First-principles data

We ran optB88-vdW//rev-vdW-DF2 on CpH adsorbed on Ru/Si-terminated CsCl-type RuSi(110) (remark: the same calculation in rev-vdW-DF2 missed its lab check) and found that its adsorption energy E$_{ads}$ (negative = bound) is -1.28 eV and its formation energy ΔE$_f$ with respect to gaseous CH$_4$ and H$_2$ is 4.70 eV.
We ran HSE06-D3//r2SCAN+rVV10 on H$_2$S precursor or reactant on an unpassivated α-Al$_2$O$_3$(0001) surface (molecularly adsorbed at 0.73 per nm²) (remark: not checked against measurements; at best metastable, as a reacted form is lower in r2SCAN+rVV10) and found that its adsorption energy (negative if bound) is -1.08 eV.
When ZrCp(NMe2)3 adsorbed on hydroxylated monoclinic ZrO2(-111), with 4.5 bridging OH per nm² (molecularly adsorbed at 0.75 per nm²) is calculated with r2SCAN+rVV10 (remark: not checked against measurements), the adsorption energy (negative if bound) is -1.62 eV.
We ran r2SCAN+rVV10//rev-vdW-DF2 on CH$_3$Cl on Si-terminated tetragonal WSi$_2$(112) (remark: the same calculation in rev-vdW-DF2 missed its lab check) and found that its adsorption energy E$_{ads}$ (negative = bound) is -0.41 eV and its formation energy w.r.t. CH$_4$(g) + HCl(g) + H$_2$(g) is 0.53 eV.
We ran r2SCAN+rVV10//rev-vdW-DF2 on RuF4 adsorbed on the CH3-precovered Al-terminated RuAl(100) surface (5.6 CH3/nm²) (cell cross-section 1.07 nm^2) (remark: the same calculation in rev-vdW-DF2 missed its lab check on clean surfaces; the layer rearranges into a higher form than its reference, and a lower one may exist) and found that its adsorption energy E$_{ads}$ (negative = bound) is -7.23 eV and its coverage-induced change in adsorption energy from the clean surface (positive if weaker) is 1.26 eV.
We ran ωB97M-V//r2SCAN+rVV10 on ZnMe2 adsorbed on Si(100)-(2×1), with one H on each dimer atom (coverage 0.85 per nm², intact) (remark: not checked against measurements; at best metastable, as a reacted form is lower in r2SCAN+rVV10) and found that its adsorption energy (negative if bound) is -0.42 eV.
We ran ωB97M-V//r2SCAN+rVV10 on HCOOH on the α-cristobalite SiO$_2$(101) facet with 4.9 F atoms per nm² (molecularly adsorbed at 0.61 per nm²) (remark: not checked against measurements) and found that its adsorption energy (negative if bound) is -0.46 eV.
We ran r2SCAN+rVV10//rev-vdW-DF2 on atomic Cl adsorbed on Ni/Si-terminated NiSi(111) (remark: the same calculation in rev-vdW-DF2 missed its lab check) and found that its adsorption energy E$_{ads}$ (negative = bound) is -3.98 eV and its formation energy ΔE$_f$ with respect to gaseous HCl and H$_2$ is -1.71 eV.
We ran r2SCAN+rVV10 on MeOH adsorbed on θ-TaN(0001), with a full layer of NH in the places of the next N (molecularly adsorbed at 1.12 per nm²) (remark: not checked against measurements; an idealized termination) and found that its adsorption energy (negative if bound) is -0.43 eV.
We ran r2SCAN+rVV10//rev-vdW-DF2 on CH$_3$NH$_2$ adsorbed on the N/Ti-terminated TiN(100) surface (remark: the same calculation in rev-vdW-DF2 missed its lab check) and found that its adsorption energy E$_{ads}$ (negative = bound) is -1.11 eV and its formation energy w.r.t. CH$_4$(g) + NH$_3$(g) + H$_2$(g) is 0.03 eV.
When GeH$_4$ adsorption on fluorinated monoclinic HfO$_2$(001), bridging F coverage 7.6 nm⁻² (molecularly adsorbed at 0.95 per nm²) is calculated with r2SCAN+rVV10 (remark: not checked against measurements; one of several forms of this termination; the surface is metastable, as it has a lower form), the adsorption energy (negative if bound) is -0.45 eV.
We ran optB88-vdW//rev-vdW-DF2 on SiCl3CH3 adsorbed on Si-terminated tetragonal MoSi2(112) (remark: the same calculation in rev-vdW-DF2 missed its lab check) and found that its adsorption energy E$_{ads}$ (negative = bound) is -0.55 eV and its formation energy relative to CH$_4$(g), SiH$_4$(g), HCl(g) and H$_2$(g) is -3.00 eV.
We ran RPBE//rev-vdW-DF2 on H$_2$O/C54-TiSi$_2$(111) (Si-terminated) (remark: the same calculation in rev-vdW-DF2 missed its lab check) and found that its adsorption energy E$_{ads}$ (negative = bound) is 0.05 eV.
When CF$_4$/Ru(0001) is calculated with rev-vdW-DF2 (remark: this method missed its lab check), the adsorption energy E$_{ads}$ (negative = bound) is -0.15 eV and the formation energy w.r.t. HF(g) + CH$_4$(g) + H$_2$(g) is 2.37 eV.
We ran rev-vdW-DF2 on CH$_3$CH$_2$CH$_3$* on the Si-terminated RhSi(011) surface (MnP structure type, axes b < a < c) (remark: this method missed its lab check) and found that its adsorption energy E$_{ads}$ (negative = bound) is -0.36 eV and its formation energy ΔE$_f$ with respect to gaseous CH$_4$ and H$_2$ is 0.97 eV.
When Si(nPr)(OMe)3 adsorbed on β-Si3N4(0001) with 6.0 F and 6.0 NH per nm² (coverage 0.67 per nm², intact) is calculated with RPBE-D3//r2SCAN+rVV10 (remark: not checked against measurements), the adsorption energy (negative if bound) is -0.72 eV.
When RuCp2 adsorbed on bare monoclinic WO3(001) (molecularly adsorbed at 0.92 per nm²) is calculated with RPBE-D3//r2SCAN+rVV10 (remark: not checked against measurements; the gap nearly closes, so it's sensitive to the cell and method), the adsorption energy (negative if bound) is -0.85 eV.
We ran HSE06-D3//r2SCAN+rVV10 on acetylacetone (enol) adsorbed on chlorinated rutile TiO2(110), with 2.6 terminal Cl and 2.6 bridging Cl per nm² (molecularly adsorbed at 0.87 per nm²) (remark: not checked against measurements; depends on the slab's thickness) and found that its adsorption energy (negative if bound) is -1.61 eV.
When acetylacetone (enol) adsorbed on fluorinated bixbyite In2O3(111), with 3.4 bridging F per nm² (molecularly adsorbed at 0.56 per nm²) is calculated with RPBE-D3//r2SCAN+rVV10 (remark: not checked against measurements; at best metastable, as a reacted form is lower in r2SCAN+rVV10; a bond of the surface opens), the adsorption energy (negative if bound) is -1.23 eV.
When Rh(acac)3 adsorbed on Rh(111) precovered with 5.7 CO per nm² (1.57 nm² cell, acac: acetylacetonate) is calculated with rev-vdW-DF2 (remark: this method missed its lab check on clean surfaces), the adsorption energy E$_{ads}$ (negative = bound) is -2.45 eV and the coverage-induced change in adsorption energy from the clean surface (positive if weaker) is -0.01 eV.
We ran optB88-vdW//rev-vdW-DF2 on SiH3N(C(CH3)(NCH(CH3)2))(CH(CH3)2) adsorbed on Co(0001) (remark: the same calculation in rev-vdW-DF2 missed its lab check; some starts fell apart, so it may be short-lived) and found that its adsorption energy E$_{ads}$ (negative = bound) is -0.71 eV and its formation energy relative to CH$_4$(g), NH$_3$(g), SiH$_4$(g) and H$_2$(g) is 5.65 eV.
We ran RPBE//rev-vdW-DF2 on AlI/Mo(321) (remark: the same calculation in rev-vdW-DF2 missed its lab check) and found that its adsorption energy E$_{ads}$ (negative = bound) is -3.41 eV and its formation energy (reference species: Al(s), HI(g), H$_2$(g)) is -3.00 eV.
When TaCl5 adsorbed on bare Ge(100), with buckled dimers (p(2×2)) (coverage 0.78 per nm², intact) is calculated with ωB97M-V//r2SCAN+rVV10 (remark: the same calculation in r2SCAN+rVV10 missed its lab check), the adsorption energy (negative if bound) is -2.01 eV.
We ran HSE06-D3//r2SCAN+rVV10 on the SiH$_4$/NiO(100) adsorption system with a bare substrate (molecularly adsorbed at 0.73 per nm²) (remark: not checked against measurements; no Hubbard U) and found that its adsorption energy (negative if bound) is -0.80 eV.